Within rev-vdW-DF2, a single Sb atom adsorbed on a suspended 2H-MoS2 monolayer is found to have a lowest-energy charge state for a mid-gap Fermi level of 0.00 e.
WS2 (2H, freestanding monolayer, 2% biaxial tension) with Nb in place of one W atom was studied in dielectric-dependent range-separated hybrid r2SCAN (remark: a charge is only barely stable), where its lowest-energy charge state for a mid-gap Fermi level equals -1 e, its maximum stable defect charge q_max equals 1 e and its q_min (stable charge states) equals -1 e.
Within dielectric-dependent range-separated hybrid r2SCAN, Te on Se's site in free-standing monolayer 2H-WSe2 is found to have a lowest-energy charge state for a mid-gap Fermi level of 0.00 e and an only stable charge state q of 0.00 e.